Simulation summary

[hybrid DFT (HSE06)] rhombohedral ordered Sn₀.₂₅Si₀.₂₅Ge₀.₅ (R3m, rhombohedral), +3% (0001) biaxial strain, out-of-plane dimension fixed: electronic density of states near the Fermi level (within about 0.2 eV) = 0.019 states/eV per atom